Computed values

Q: What does DFT (PBE) give for Sr2Pd (No. 139)?
A: The magnetic moment is 0.00 μB per atom.

Q: What does DD-r2SCANH with spin-orbit coupling give for BaCaZr2O6 (Imm2)?
A: The excess of the least direct gap over the band gap by DD-r2SCANH is 0.05 eV.

Task: estimate the DFT (r2SCAN) result for Cs2Cu2SnO4 (C2).
Answer: magnetic moment 0.00 μB per atom

Q: What does r2SCAN+rVV10 give for AlGeSe (No. 166) (remark: or more)?
A: The hole mass in the heaviest direction is 50 mₑ.

Q: What does DFT (r2SCAN) give for Ca3AsCl3 (No. 214)?
A: The density is 2.59 g/cm³, the energy above competing phases is 19 meV/atom and the cohesive energy is 4.16 eV/atom.

Q: What does hybrid DFT (HSE06) give for CaLaO(BO3) (P-62m)?
A: The calculated band gap is 4.89 eV.

Q: What does BEEF-vdW give for TiMo2 (No. 139)?
A: The volume is 15.9 Å³ per atom.

Task: estimate the vdW-DF-cx result for LiCuThI6 (P3).
Answer: formation energy -0.93 eV per atom

Task: estimate the DFT (r2SCAN) result for CsTaS3 (P63mc).
Answer: formation energy -1.35 eV per atom

Q: What does B3LYP give for Nb5W (No. 65)?
A: The formation energy is -0.03 eV per atom.

Q: What does linear response in PBEsol give for C14 LuMg2 (No. 194)?
A: The electron-phonon coupling λ is 0.38.

Task: estimate the DFT (r2SCAN) result for nickel diphosphide (No. 62).
Answer: magnetic moment 0.00 μB per atom

Task: estimate the DFT (r2SCAN) result for NaAgSc2S4 (No. 166).
Answer: static dielectric constant 21.2

Task: estimate the hybrid DFT (HSE06) result for Sr3SnTe4 (No. 42).
Answer: calculated band gap 1.64 eV

Task: estimate the DFT (r2SCAN) result for Pd3S8 (R-3).
Answer: magnetic moment 0.00 μB per atom

Task: estimate the DFT (PBE) result for Tl2ScSe2 (No. 166).
Answer: volume 27.8 Å³ per atom

Task: estimate the r2SCAN+rVV10 result for PoSe2 (No. 58).
Answer: formation energy 0.04 eV per atom

Task: estimate the r2SCAN+rVV10 result for Ca2Tl5N (No. 164).
Answer: density 9.12 g/cm³, energy above competing phases 9 meV/atom, cohesive energy 3.05 eV/atom and states at Fermi level 0.31 per eV per atom

Q: What does r2SCAN+rVV10 give for K2InAlTe4 (I-42m)?
A: The volume is 32.9 Å³ per atom.

Q: What does r2SCAN+U+rVV10 give for Rb2MnCl6 (No. 225)?
A: The holes' least distance to the next band, among the states near their edge is 0.00 eV, the hole mass in the lightest direction is 1.98 mₑ, the hole mass in the heaviest direction is 1.98 mₑ and the holes' distance to the next band at their edge is 0.00 eV.

Q: What does r2SCAN+rVV10 give for Zn7O6Cl2 (P-4m2)?
A: The calculated band gap is 1.34 eV.

Task: estimate the DFT (r2SCAN) result for NaHfF5 (No. 148).
Answer: density 5.65 g/cm³, energy above competing phases 3 meV/atom and cohesive energy 5.51 eV/atom

Q: What does r2SCAN+rVV10 give for hexagonal potassium antimonide?
A: The hole mass in the heaviest direction is 5.99 mₑ, the holes' distance to the next band at their edge is 0.00 eV, the electrons' least distance to the next band, among the states near their edge is 1.94 eV, the holes' least distance to the next band, among the states near their edge is 0.00 eV, the mean mass of the heavier carrier is 4.24 mₑ and the contrast between the electrons' and the holes' directions is 1.7.

Q: What does r2SCAN+rVV10 give for BaCuSb2 (No. 129)?
A: The least plasma energy over polarisations is 1.07 eV, the share of sunlight that a flat surface absorbs is 46 %, the plasmonic quality −ε1/ε2 at 1550 nm is 2.05, the reflectance at 1550 nm is 75 %, the transmittance of daylight through a film 10 nm thick is 61 % and the contrast of the reflectance between polarisations at 1550 nm is 51 points.